When MnZn3 (space group P4/mmm, No. 123) is calculated with DFT (PBEsol), the density of states within about 0.4 eV of the Fermi level is 0.417 states/eV per atom and the largest spin moment on one atom is 2.571 μB. Experimentally, MnZn3 (α) has an ordered moment of 2.5 μB (for Mn, neutron diffraction).
We ran DFT (PBE) on AlSn (space group P-6m2, No. 187) (-3% uniaxial strain along [0001]) (remark: without LO-TO splitting) and found that its highest zone-center phonon is 227 cm-1.
We ran DFT (PBEsol) on ordered Rb0.5Li0.5S (space group P3m1, No. 156) (remark: doubtful) and found that its hole mass (harmonic mean over directions) is 1.410 m_e.
When TiN (space group P63/mmc, No. 194) is calculated with vdW-DF-C09, the calculated band gap is 0.00 eV. In the lab, TiN (phase not stated) shows a band gap of 0 eV (metallic, no gap).
We ran SevenNet-0+D3(BJ) (machine-learned potential) on ScGa2AlO6 (space group Cm) and found that its volume is 10.5 Å³/atom.
We ran DFT-LDA on RbKS3 (space group Cmc21) and found that its volume is 25.6 Å³/atom.
When ordered Mg0.5Zn0.5O (space group Fd-3m, No. 227) is calculated with r2SCAN meta-GGA, the calculated band gap is 3.69 eV. In the lab, Mg0.5Zn0.5O (alloy) shows a band gap of 4.5 eV (film).
We ran MACE-MPA-0 (machine-learned potential) on MgCdPb2O4 (space group Pm) and found that its bulk modulus is 28 GPa.